Simulation summary

## amorphous 1:4:1 indium-gallium-zinc oxide, Ga atom (bonded to 5 O at 1.91 to 2.04 Å), defect-free, quenched sample 3
HSE06 on r2SCAN geometries results
remark: such values missed their lab check; a learned potential made the glass
quadrupole coupling C_Q of ⁷¹Ga: 15.9 MHz

## amorphous In-Ga-Zn oxide (In:Ga:Zn = 3:2:1), Ga atom (bonded to 5 O; to 6 O without the defect; 2.82 Å from the defect) at an O vacancy with one H 2.3 Å away (charge -1; as H on metal; the missing O was bonded to 2 In and 2 Ga; the metals nearest to the vacant site are In at 1.8 Å, Ga at 2.2 Å, In at 2.4 Å, Ga at 2.4 Å and In at 2.8 Å)
LAK on r2SCAN geometries results
remark: such values missed their lab check; a learned potential made the glass; metals trap two of the electrons, and in HSE06 such forms are almost never as stable as charge +1
quadrupole coupling C_Q of ⁷¹Ga: 26.6 MHz

## a-Ga-Zn-O (cation ratio Ga:Zn = 1:5), Ga atom (neighbours O at 1.81, 1.84 and 1.85 Å; H at 1.61 Å; nearest metal Zn at 2.95 Å; 1.61 Å from the defect) at an O vacancy holding one H (charge +1; as H on metal; the missing O was bonded to 1 Ga and 3 Zn; nearest metals Zn at 1.9 Å, Ga at 2.0 Å, Zn at 2.0 Å, Zn at 2.4 Å and Zn at 3.1 Å)
LAK on r2SCAN geometries results
remark: such values missed their lab check; a learned potential made the glass; the sign means little, as η is near 1
quadrupole coupling C_Q of ⁷¹Ga: -7.8 MHz
field-gradient asymmetry η: 0.95

## a-In-Ga-O (cation ratio In:Ga = 1:2), Ga atom (bonded to 4 O at 1.79 to 1.92 Å), defect-free, quenched sample 7
r²SCAN results
remark: such values missed their lab check; a learned potential made the glass
quadrupole coupling C_Q of ⁷¹Ga: 30.2 MHz
field-gradient asymmetry η: 0.30

## amorphous InGaZnO4, Ga atom (bonded to 4 O; 3.29 Å from the defect) at an O vacancy with one H 4.2 Å away (charge -1; as H on metal; the missing O was bonded to 2 In, 1 Ga and 1 Zn; the metals nearest to the vacant site are In at 1.6 Å, In at 2.0 Å, Zn at 2.2 Å, Ga at 3.3 Å and Ga at 3.4 Å)
LAK on r2SCAN geometries results
remark: such values missed their lab check; a learned potential made the glass; metals trap two of the electrons, and in HSE06 such forms are almost never as stable as charge +1
quadrupole coupling C_Q of ⁷¹Ga: -11.7 MHz

## non-crystalline Ga₂O₃, Ga atom (bonded to 4 O; 2.63 Å from the defect) at interstitial H (charge +1; as a hydroxyl; nearest metals Ga at 2.4 Å, Ga at 2.5 Å, Ga at 2.5 Å, Ga at 2.6 Å and Ga at 3.0 Å)
r²SCAN results
remark: such values missed their lab check; a learned potential made the glass
quadrupole coupling C_Q of ⁷¹Ga: -12.2 MHz
field-gradient asymmetry η: 0.57

## a-Ga-Zn-O (cation ratio Ga:Zn = 5:1), Ga atom (bonded to 4 O; 3.92 Å from the defect) at an O vacancy holding two H (charge 0; as two H on metals; the missing O was bonded to 3 Ga; nearest metals Ga at 1.7 Å, Ga at 1.9 Å, Ga at 2.0 Å, Ga at 3.2 Å and Zn at 3.2 Å)
HSE06 on r2SCAN geometries results
remark: such values missed their lab check; a learned potential made the glass; includes a lasting rearrangement of the glass
quadrupole coupling C_Q of ⁷¹Ga: -7.4 MHz

## a-In-Ga-O (cation ratio In:Ga = 2:1), Ga atom (bonded to 5 O; 3.36 Å from the defect) at an O vacancy (charge 0; the missing O was bonded to 2 In and 2 Ga; nearest metals Ga at 1.6 Å, In at 2.1 Å, Ga at 2.2 Å, In at 2.4 Å and Ga at 3.4 Å)
r²SCAN results
remark: such values missed their lab check; a learned potential made the glass; the structure isn't a minimum in HSE06
quadrupole coupling C_Q of ⁷¹Ga: 7.5 MHz
field-gradient asymmetry η: 0.57